First-principles data

1. Ag7Ga2 (space group #162): DFT (r2SCAN) unscreened plasma energy of free electrons 7.42 eV, least unscreened plasma energy over polarisations 7.19 eV, lowest plasmon 8.49 eV, plasmonic quality −ε1/ε2 at 633 nm 1.8, sunlight absorbed by an opaque piece 19 %, daylight through a 10 nm film 30 %
2. LaNiCuGaSn (space group P4/nmm): DFT (r2SCAN) unscreened plasma energy of free electrons 3.84 eV, least unscreened plasma energy over polarisations 2.81 eV, lowest plasmon 13.43 eV, plasmonic quality −ε1/ε2 at 633 nm 0.24, sunlight absorbed by an opaque piece 43 %, daylight through a 10 nm film 36 %